According to r²SCAN+rVV10, Pd2Te3S [P-3m1, no. 164] (species: S, start: crystal) (remark: the crystal is unstable) has a mean energy to give off all its S as a solid of -0.16 eV per S atom.